| Compound | Functional | Remark | Result |
|---|---|---|---|
| one Ru atom on free-standing monolayer 1H-WSe2 with one Se vacancy in the upper face | rev-vdW-DF2 on r2SCAN+rVV10 geometries | not checked against measurements; from below, a trap on the path costs more to leave; assumes that the spin changes freely | barrier to pass through the sheet from where it lands (from above) 3.20 eV; barrier to pass through the sheet from where it lands (from below) 0.63 eV |
| single Li atom on freestanding pristine monolayer WSe2 in the 1H phase | r2SCAN+rVV10 | not checked against measurements | barrier to pass through the sheet from where it lands 2.95 eV |
| Rh atom adsorbed on free-standing graphene containing a divacancy with 4 O-for-C substitutions around its edge | r2SCAN+rVV10 | not checked against measurements | barrier to pass through the sheet from where it lands 1.75 eV; barrier to pass through the sheet from its deepest site 1.94 eV |
| single Mo atom on freestanding pristine monolayer MoSe2 in the 1H phase | RPBE on r2SCAN+rVV10 geometries | not checked against measurements; a trap on the path costs more to leave; assumes that the spin changes freely | barrier to pass through the sheet from where it lands 0.57 eV |
| one Ta atom on free-standing pristine monolayer 1H-MoS2 | rev-vdW-DF2 on r2SCAN+rVV10 geometries | not checked against measurements; a trap on the path costs more to leave | barrier to pass through the sheet from where it lands 1.87 eV |
| one Zn atom on free-standing monolayer 1H-MoSe2 with one Mo vacancy | HSE06+rVV10 on r2SCAN+rVV10 geometries | not checked against measurements; leaving the opening costs more | barrier to pass through the sheet from where it lands 0.00 eV |
| one W atom on suspended single-layer 1H-MoS2 with two adjacent S2 double vacancies, each an empty column | RPBE on r2SCAN+rVV10 geometries | not checked against measurements; leaving the opening costs more | barrier to pass through the sheet from where it lands 1.87 eV; barrier to pass through the sheet from its deepest site 2.21 eV |
| one Co atom on free-standing pristine graphene, at 6% biaxial tension | rev-vdW-DF2 on r2SCAN+rVV10 geometries | not checked against measurements | barrier to pass through the sheet from where it lands 2.56 eV |
| one Ru atom on a free-standing octahedral (1T) SnS2 monolayer missing one S atom from its upper face | HSE06+rVV10 on r2SCAN+rVV10 geometries | not checked against measurements; from below, a trap on the path costs more to leave | barrier to pass through the sheet from where it lands (from above) 1.76 eV; barrier to pass through the sheet from where it lands (from below) 1.42 eV |
| one Ga atom on a perfect, vacancy-free 1T-PtS2 ML sheet (freestanding) | rev-vdW-DF2 on r2SCAN+rVV10 geometries | not checked against measurements; a trap on the path costs more to leave | barrier to pass through the sheet from where it lands 2.76 eV |
| one Pb atom on free-standing monolayer h-BN with a divacancy | r2SCAN+rVV10 | not checked against measurements; leaving the opening costs more | barrier to pass through the sheet from where it lands 2.42 eV |
| single Nb atom on freestanding 1H-MoS2 monolayer with two adjacent S vacancies in the top S layer | r2SCAN+rVV10 | not checked against measurements; from below, a trap on the path costs more to leave | barrier to pass through the sheet from where it lands (from above) 3.70 eV; barrier to pass through the sheet from where it lands (from below) 0.71 eV |
| one Li atom on free-standing monolayer 1H-MoTe2 with one Mo vacancy | r2SCAN+rVV10 | not checked against measurements; a trap on the path costs more to leave; assumes that the spin changes freely; leaving the opening costs more | barrier to pass through the sheet from where it lands 0.48 eV |
| one Sb atom on free-standing monolayer 1T-SnS2 with two S vacancies, one in each face and as close as they can be | rev-vdW-DF2 on r2SCAN+rVV10 geometries | not checked against measurements | barrier to pass through the sheet from where it lands 1.92 eV; barrier to pass through the sheet from its deepest site 1.94 eV |
| one Sc atom on free-standing pristine monolayer GaS | RPBE on r2SCAN+rVV10 geometries | not checked against measurements; a trap on the path costs more to leave; the highest hop lies on one face, not in the crossing | barrier to pass through the sheet from where it lands 0.25 eV |
| one Pt atom on free-standing graphene with a divacancy whose 4 rim atoms are replaced by O | RPBE on r2SCAN+rVV10 geometries | not checked against measurements | barrier to pass through the sheet from where it lands 2.34 eV |